First-principles data

Calculations on the (110) surface of Pt8Mg in No. 139 (d_slab = 11.7 Å) with r2SCAN yield a ⟨d_NN⟩ of 2.723 angstrom, a film thickness t from the outermost nuclear positions of 9.704 angstrom and a minimum interatomic distance of 2.695 angstrom. With HSE06, we obtain for the (110) surface of Ag2BiSbSe4 in Imma (5.7 Å film) a ⟨d_NN⟩ of 2.634 angstrom, a film thickness t from the outermost nuclear positions of 4.082 angstrom and a minimum interatomic distance of 2.590 angstrom. With r2SCAN, we obtain for the (110) surface of MoTa in No. 99 (d_slab = 4.5 Å) a ⟨d_NN⟩ of 2.581 angstrom, a film thickness t from the outermost nuclear positions of 2.116 angstrom and a minimum interatomic distance of 2.515 angstrom. With HSE06, we obtain for the (11-20) surface of Zn2Be2MgS5 in No. 160 (d_slab = 3.7 Å) a ⟨d_NN⟩ of 2.137 angstrom, a film thickness t from the outermost nuclear positions of 2.521 angstrom and a minimum interatomic distance of 1.996 angstrom. With r2SCAN, we obtain for the (010) surface of Ca2Pt2In in C2/c (8.5 Å film) a ⟨d_NN⟩ of 2.733 angstrom, a film thickness t from the outermost nuclear positions of 7.362 angstrom and a minimum interatomic distance of 2.593 angstrom. Calculations on the (101) surface of Zn5Hf4Ca in No. 123 (d_slab = 13.0 Å) with r2SCAN yield a ⟨d_NN⟩ of 2.819 angstrom, a film thickness t from the outermost nuclear positions of 12.40 angstrom and a minimum interatomic distance of 2.715 angstrom. Calculations on the (100) surface of Ba2Bi in I4/mmm (5.2 Å film) with r2SCAN yield a ⟨d_NN⟩ of 3.521 angstrom, a film thickness t from the outermost nuclear positions of 5.123 angstrom and a minimum interatomic distance of 3.472 angstrom. Calculations on the (010) surface of ZnCd3S3Se in No. 8 (d_slab = 10.2 Å) with HSE06 yield a ⟨d_NN⟩ of 2.431 angstrom, a film thickness t from the outermost nuclear positions of 8.822 angstrom and a minimum interatomic distance of 2.268 angstrom. Calculations on the (110) surface of Sr2CaAu in Pnma (9.4 Å film) with r2SCAN yield a ⟨d_NN⟩ of 3.042 angstrom, a film thickness t from the outermost nuclear positions of 7.967 angstrom and a minimum interatomic distance of 2.919 angstrom. Calculations on the (001) surface of CuNiTe in No. 129 (d_slab = 11.5 Å) with r2SCAN yield a ⟨d_NN⟩ of 2.528 angstrom, a film thickness t from the outermost nuclear positions of 9.175 angstrom and a minimum interatomic distance of 2.468 angstrom. Calculations on the (10-10) surface of Sn2Al3CoZr3 in No. 189 (d_slab = 6.0 Å) with r2SCAN yield a ⟨d_NN⟩ of 2.601 angstrom, a film thickness t from the outermost nuclear positions of 4.346 angstrom and a minimum interatomic distance of 2.465 angstrom. With r2SCAN, we obtain for the (11-20) surface of NiAs-type CoSb in No. 194 (d_slab = 7.6 Å) a ⟨d_NN⟩ of 2.486 angstrom, a film thickness t from the outermost nuclear positions of 5.963 angstrom and a minimum interatomic distance of 2.440 angstrom. Calculations on the (10-10) surface of Bi2Sn3PdSr3 in No. 189 (d_slab = 7.1 Å) with r2SCAN yield a ⟨d_NN⟩ of 3.020 angstrom, a film thickness t from the outermost nuclear positions of 5.333 angstrom and a minimum interatomic distance of 2.929 angstrom. Calculations on the (0001) surface of Ru3Ta in No. 194 (d_slab = 6.5 Å) with r2SCAN yield a ⟨d_NN⟩ of 2.632 angstrom, a film thickness t from the outermost nuclear positions of 4.264 angstrom and a minimum interatomic distance of 2.586 angstrom. With r2SCAN, we obtain for the (111) surface of L12 Rh3Ta (d_slab = 8.9 Å) a ⟨d_NN⟩ of 2.599 angstrom, a film thickness t from the outermost nuclear positions of 6.619 angstrom and a minimum interatomic distance of 2.593 angstrom. With r2SCAN, we obtain for the (010) surface of Ca3Zn2Si4 in C2/m (8.2 Å film) a ⟨d_NN⟩ of 2.573 angstrom, a film thickness t from the outermost nuclear positions of 6.316 angstrom and a minimum interatomic distance of 2.305 angstrom.